Compound & Symmetry & Case & Functional & Result \\
\hline
zirconium sesquioxide & P-4m2 & - & r²SCAN & shear modulus 128 GPa; Young's modulus E 327 GPa \\
GaAlP₂ & P3m1 & temperature: 300, grain: 20 & r²SCAN & phonon thermal conductivity κ_ph in the direction where it is highest, from the Boltzmann equation with r2SCAN at 300 K 60.92 W/(m·K); mean κ_lat at 300 K with no phonon–isotope scattering (r2SCAN phonon BTE) 56.74 W/(m·K); Γ_4ph/Γ_total of heat-carrying phonons at 300 K (r2SCAN, BTE) 6.2 %; κ-weighted median phonon MFP (r2SCAN, BTE, 300 K) 448.6 nm; lattice thermal conductivity κ_a at 300 K from r2SCAN BTE calculations 60.92 W/(m·K); lattice thermal conductivity along the b axis at 300 K (BTE, r2SCAN) 60.92 W/(m·K) \\
Mg₂MnCu₃Bi₃ & Imm2 & - & r²SCAN & D_calc 8.04 g/cc; signed distance to the hull of all other phases (positive above) 66 meV atom⁻¹; atomisation energy per atom 2.87 eV per atom; DOS(E_F) 0.14 per eV per atom \\
ZnRuO₄ & P2/c & (010) slab & r²SCAN & work function φ 6.47 eV \\